γ-iron disilicide by r2SCAN → stiffness coefficient c11 179 GPa, stiffness coefficient c12 135 GPa, stiffness coefficient c44 51.4 GPa
Sr₆Se₅ (strontium selenide) in C2/m by r²SCAN+rVV10 → stiffness coefficient c46 6.9 GPa
Rb₂FeI₄ (rubidium iron iodide) in P2₁ by r²SCAN+U+rVV10 → stiffness coefficient c46 -1.2 GPa
V₂CoRhGe₂ (vanadium cobalt rhodium germanide) in Pm by r2SCAN → stiffness coefficient c46 12.3 GPa
Y₂MnNi₄P₃ (yttrium manganese nickel phosphide) in P-4m2 by r2SCAN → stiffness coefficient c11 238 GPa, stiffness coefficient c12 92.4 GPa, stiffness coefficient c13 117 GPa, stiffness coefficient c33 200 GPa, stiffness coefficient c44 83.6 GPa, stiffness coefficient c66 68.5 GPa
intermetallic Sc₅InAl₄ in P4/mmm by r2SCAN → stiffness coefficient c11 98.6 GPa, stiffness coefficient c12 66.9 GPa, stiffness coefficient c13 73.9 GPa, stiffness coefficient c33 88.9 GPa, stiffness coefficient c44 88.3 GPa, stiffness coefficient c66 91.3 GPa
intermetallic Ca₂RhCuIn in Imm2 by r2SCAN → stiffness coefficient c11 115 GPa, stiffness coefficient c12 45.5 GPa, stiffness coefficient c13 63.7 GPa, stiffness coefficient c22 78.4 GPa, stiffness coefficient c23 34.4 GPa, stiffness coefficient c33 112 GPa
BaCr₂(SeO₃)₄ in P-1 by r²SCAN+U → stiffness coefficient c45 5.5 GPa, stiffness coefficient c46 -1.8 GPa, stiffness coefficient c56 7.7 GPa
MgCr₂F₁₂ (magnesium chromium fluoride) in P-1 by r²SCAN+U+rVV10 → stiffness coefficient c11 52.5 GPa, stiffness coefficient c12 4.4 GPa, stiffness coefficient c13 8.0 GPa, stiffness coefficient c22 45.4 GPa, stiffness coefficient c23 12.5 GPa, stiffness coefficient c33 56.3 GPa
intermetallic Fe₂Ni in Cmcm by r2SCAN → stiffness coefficient c44 91.1 GPa, stiffness coefficient c55 119 GPa, stiffness coefficient c66 96.8 GPa
MnRh₃As₄ (manganese rhodium arsenide) in Pm by r2SCAN → stiffness coefficient c46 -2.6 GPa
intermetallic Ti₂Nb₃Pd in P-1 by r2SCAN → stiffness coefficient c11 214 GPa, stiffness coefficient c12 113 GPa, stiffness coefficient c13 125 GPa, stiffness coefficient c22 211 GPa, stiffness coefficient c23 123 GPa, stiffness coefficient c33 216 GPa